Simulation summary

| Formula | Case | Functional | Remark | Transition-state energy (relative to the separated reactants) [eV] | Activation barrier (from the adsorbed state) [eV] | Shift of the transition-state energy by the inhibitor (inhibited less uninhibited surface, each at its best site) [eV] |
|---|---|---|---|---|---|---|
| amorphous SiO2 with 4.1 OH per nm² | reaction Ru(tmm)(CO)3 → Ru(tmm)(CO)2* + CO (Ru(tmm)(CO)3 = tricarbonyl(trimethylenemethane)ruthenium) at a full inhibitor layer of 2,2,6,6-tetramethyl-3,5-heptanedione (enol) (bound by Hthd + OH* → C11H19O2* + H2O; 1.4 per nm²), less one molecule per cell,, 1.45 nm² cell | HSE06-D3(BJ)//r2SCAN+rVV10 | not checked against measurements; from a constrained structure, not a true saddle; one patch of a glass that a learned potential made; the constraint may raise the top; the slab has a lower form | 1.50 | 2.35 | 0.56 |